Calculated properties

- CaGa2B2O7 in Cmcm: DD-r2SCANH with spin-orbit coupling computed band gap 7.94 eV
- monoclinic Bi3SbTe6 in Cm, no. 8: HSE computed band gap 0.79 eV